rVV10 gives WTiSn2S8 in C2/m a mean density of states in a window of roughly ±0.4 eV centred on E_F of 0.423 states/eV per atom.
r²SCAN+D3(BJ)-ATM gives Sn₃Pt₁₂Sc in P4/mmm, #123 a mean density of states in a window of roughly ±0.4 eV centred on E_F of 0.414 states/eV per atom.
DFT (PBEsol) gives aluminum at the platinum position (site 3 of 3) in AuPt₅ in P4/mmm, #123 (1 out of 20) a ΔE_sub of -2.84 eV.
DFT (PBEsol) predicts that a neutral zinc monovacancy (next to 1 S, 1 Se and 2 Te) in Zn₆S₃Se₂Te in Cm, #8 (vs. pure elements, 36 atoms/cell) has a formation energy E_f of 2.02 eV.
r²SCAN+rVV10 gives YP₅ in P2₁/m, #11 a calculated VBM–CBM gap of 0.29 eV.
optPBE-vdW gives a neutral iodine monovacancy in a sheet of MnMg₂I₆ (vs. pure elements, 36 atoms/cell) (remark: doubtful: it includes the strain energy of another functional's geometry) a formation energy E_f of 2.97 eV.
hybrid DFT (HSE06) gives Hf4AuZnC2 in P-6m2 a mean density of states in a window of roughly ±0.4 eV centred on E_F of 0.441 states/eV per atom.
DFT (PBEsol) predicts that the (11-20) surface of SrSn2As2 in R-3m (4.2 Å film) has an electron affinity of 3.62 eV.
r²SCAN+rVV10 gives Pd substituting for In in CuAu-ordered CuInS2 in P-4m2 (1 in 8) a ΔE_sub of 2.03 eV.
DFT (PBEsol) gives a SnGaAg₂Ba(100) slab in P4/nmm, #129 (7.1 Å thick film) a calculated VBM–CBM gap of 0.00 eV.
DFT (r2SCAN) gives InAu₅Cu₃ in Imm2, #44 a crystal density of 14.82 g/cc, an average nearest-neighbor distance of 2.690 angstrom, an a-axis length of 3.969 angstrom, a b-axis length of 8.510 angstrom, a cell parameter along the c axis of 8.562 angstrom and a Cu–neighbour distance averaged over the 12 closest atoms of 2.784 angstrom.
hybrid DFT (HSE06) gives a neutral scandium monovacancy (site 3 of 3) in GaRh₆Sc₅ in Immm, #71 (vs. pure elements, 24 atoms/cell) (remark: doubtful: it includes the strain energy of another functional's geometry) a formation energy E_f of 3.77 eV.
hybrid DFT (HSE06) predicts that VNa₂KSe₄ in I4̄2m, #121 has an E_form of -1.06 eV/atom.
WC predicts that a neutral antimony antisite on the arsenic site (site 1 of 4) in Ga₈As₅Sb₃ in P4̄, #81 (vs. pure elements, 32 atoms/cell) (remark: doubtful: it includes the strain energy of another functional's geometry) has a formation energy E_f of 0.56 eV.
hybrid DFT (HSE06) predicts that a GaInAg₂Ca₄(112̄0) slab in R3̄m, #166 (5.2 Å thick film) has a calculated VBM–CBM gap of 0.00 eV.
DFT (r2SCAN) predicts that a SnCdO₃(112̄0) slab in R3c, #161 (11.1 Å thick film) has a surface energy per unit area of 1.34 J/m².
DFT (r2SCAN) predicts that Ag substituting for Cu (7-fold site) in SrCuBi in R3m (1 in 8) has an a-axis length of 4.647 angstrom, a cell parameter along the c axis of 27.80 angstrom, an average of the 7 shortest interatomic distances from the doping site of 3.026 angstrom and a change in cell volume per atom of 1.288 %.
WC predicts that a CuLaO₃(010) slab in Pbcm, #57 (6.3 Å thick film) has an ionization potential (IP) of 4.62 eV.
hybrid DFT (HSE06) predicts that lanthanum at the strontium position in Sn₃AlZn₄Sr₂ in P4̄m2, #115 (1 out of 8) (remark: doubtful) has a mean density of states in a window of roughly ±0.4 eV centred on E_F of 0.189 states/eV per atom.
DFT (PBEsol) predicts that an Al₂Cu₃Au(001) slab in I4₁/amd, #141 (11.5 Å thick film) (remark: doubtful) has a mean density of states in a window of roughly ±0.2 eV centred on E_F of 0.390 states/eV per atom.
PET-OMat-S (machine-learned potential) predicts that the (10-10) surface of ZnRhF6 in R-3 (5.8 Å film) has a surface energy per unit area of 0.32 J/m².
hybrid DFT (HSE06) predicts that iron at the aluminum position (5-fold site) in Al₃Ga₄CuLa₂ in C222, #21 (1 out of 9) has a ΔE_sub of 0.47 eV.
HSE03 gives Ti substituting for Bi (site 2 of 2) in Sr2Bi2O5 in Pnma (1 in 8) a calculated electronic gap between occupied and empty levels of 1.417 eV, a total magnetic moment per cell of 1 Bohr magnetons and a maximum spin magnetic moment on a single atom of 0.399 Bohr magnetons.
hybrid DFT (HSE06) gives the (111) surface of L12 Mn3Sb in Pm-3m (8.7 Å film) a mean density of states in a window of roughly ±0.2 eV centred on E_F of 0.508 states/eV per atom, a spin polarization around the Fermi energy of -47.65 % and a maximum spin magnetic moment on a single atom of 4.151 Bohr magnetons.